Computed values

Q: What does optB88-vdW//r2SCAN+rVV10 give for the reaction O-[C4H12NSi]* + Ru(dmpd)2 → O-Ru(dmpd)* + [C4H12NSi]dmpd (Ru(dmpd)2 = bis(2,4-dimethylpentadienyl)ruthenium) at a full inhibitor layer of bis(dimethylamino)dimethylsilane (bound by SiMe2(NMe2)2 + H* → SiC4H12N* + C2H7N; 2.1 per nm²), less one molecule per cell, on amorphous SiO2 with 4.1 OH per nm² (1.45 nm² cell) (remark: not checked against measurements; from a constrained structure, not a true saddle; one patch of a glass that a learned potential made; the reference layer relaxed to a lower form; the slab has a lower form)?
A: The transition-state energy relative to the separated reactants is 3.51 eV and the surface reaction barrier starting from the adsorbed state is 4.59 eV.